Formula; Space group; System; Functional; Remark; Electron effective mass [m₀]; lab value
CuPt-ordered InGaP2; #160; +0.5% axial strain in the [0001] direction; WC; -; 0.07; InGaP2 (partially ordered, R3m): electron mass = 0.08 m_e (film, from linear shift of interface free-electron to acceptor line in GaAs/InGaP2 heterostructure, magneto-photoluminescence)
GeZrO4; #166; -; DFT-PBEsol; doubtful: two programs disagree under PBEsol; 0.57; -